Task: estimate the DFT (r2SCAN) result for a Ge dangling bond (backed by two O and one Ge) with added OH near the interface of GeO2 on Ge(001) (model 2) (1.2 Å into the amorphous GeO2 from interface 1) (remark: one site in one model; the site was built around H, so may be tight; a lower structure may be missing; not checked against measurements).
Answer: passivation reaction energy (negative if exothermic) exchanging atoms with O2 molecules and H2 molecules (Fermi level at mid-gap of Ge) -3.69 eV and passivation reaction energy (negative if exothermic) from H2O, releasing 1/2 H2 (Fermi level at mid-gap of Ge) -1.20 eV